DFT results

monoclinic ZrO2 [P21/c], Au on Zr's site, charge -1, atom: Au with 4 O at 1.96 to 2.03 Å, part of the defect | r²SCAN ΔSCF (remark: such values missed their lab check, which had only other elements; the frozen core may make Au's shifts too large) | Au 4f core-level binding energy shift relative to substitutional Au on the Zr site in charge state -3: 2.60 eV | Au 4f BE shift due to initial-state effects, relative to the Au-on-Zr defect at q = -3: 2.93 eV | core-hole screening contribution to the Au 4f binding-energy shift with respect to substitutional Au_Zr with charge -3: -0.33 eV
diamond cubic Si [Fd-3m], Au on Si's site next to interstitial Na, charge -2, atom: Au with 4 Si at 2.31 to 2.44 Å and 1 Na at 2.55 Å, part of the defect | PBEsol ΔSCF on r²SCAN geometries (remark: such values missed their lab check, which had only other elements; the reference defect: the ground state's spin is unsure; one k-point can split like atoms by about 0.3 eV; the frozen core may make Au's shifts too large; less sure, as charge may have moved towards the hole) | Au 4f core-level binding energy shift relative to substitutional Au on the Si site in charge state -1: -0.90 eV